Computed values

Calculations on ordered Rb0.25K0.5Na0.25I [P2/m, #10] with LDA yield a mean atomic volume of 39.1 A^3/atom.

With rVV10, we obtain for TeAsCl [P3m1] a mean atomic volume of 27.5 A^3/atom.

Calculations on Ni4InGe3 [Im-3m, #229] with optB86b-vdW yield a mean atomic volume of 13.6 A^3/atom.

Calculations on SrGaSb [P3m1, #156] with PET-OMAD-S (machine-learned potential) yield a mean atomic volume of 28.4 A^3/atom.

With SOGGA, we obtain for TiSiC2 [R3m, #160] (+0.5% uniaxial strain along [0001]) a mean atomic volume of 11.6 A^3/atom.

Calculations on AlGeSb [P-3m1, #164] with HSE06 yield a mean atomic volume of 27.7 A^3/atom.

Calculations on RbLiCdF6 [P312, #149] with r2SCAN yield a mean atomic volume of 16.9 A^3/atom.

With Stillinger-Weber (force field), we obtain for ordered Cd0.5Hg0.5Te [Pmn21, #31] a mean atomic volume of 33.8 A^3/atom.